Simulation summary

crystal & space group & functional & result \\
\hline
HfCoNiSi2 & Cccm & r2SCAN meta-GGA & density of states N(E) averaged over approximately EF ± 0.2 eV 0.520 states/eV per atom \\
Li2Ta2SeTe3 & No. 156 & DFT (PBEsol) & formation enthalpy -0.7 eV atom⁻¹ \\